DFT results

We ran HSE06 hybrid DFT on the (110) face of tetragonal Nb3W4Mo (P4mm) (9.0 Å film) and found that its work function is 4.67 eV.

When the (100) face of tetragonal CaRuRhC2 (I-4m2) (11.1 Å film) is calculated with GGA-PBEsol, the work function is 4.84 eV.

When the (110) face of monoclinic Mg3ZnAl (C2/m) (8.3 Å film) is calculated with GGA-PBEsol, the work function is 3.57 eV.

We ran r2SCAN meta-GGA on the (100) surface of YScGa (P4/nmm) (6.4 Å film) and found that its work function is 3.15 eV.

When the (11-20) face of hexagonal LaYNi4Sn2 (P-6m2) (6.5 Å film) is calculated with r2SCAN meta-GGA, the work function is 3.76 eV.

We ran BEEF-vdW on the (10-10) face of hexagonal YbNiAl (P-62m) (5.7 Å film) and found that its work function is 3.13 eV.

We ran SOGGA on the (110) face of tetragonal Ni5CuAl4 (P4/mmm) (8.1 Å film) and found that its work function is 4.78 eV.

When the (001) surface of NaReF6 (Fm-3m) (4.2 Å film) is calculated with r2SCAN meta-GGA (remark: doubtful: the run may have ended in a false, metastable or unconverged electronic or spin state), the work function is 6.02 eV.

We ran r2SCAN meta-GGA on a thin (100)-oriented layer of YMn2GeSi (about 8 Å thick, with Cr for the outermost Mn) (remark: doubtful) and found that its work function is 4.24 eV.

We ran GGA-PBEsol on the (110) face of orthorhombic TiTe (titanium(II) telluride) (Pnma) (9.7 Å film) and found that its work function is 4.09 eV.

When the (100) surface of BaSc2As2 (I4/mmm) (8.8 Å film) is calculated with GGA-PBEsol, the work function is 3.45 eV.

When the (110) face of tetragonal V2CoPd (P4/mmm) (3.7 Å film) is calculated with WC, the work function is 4.22 eV.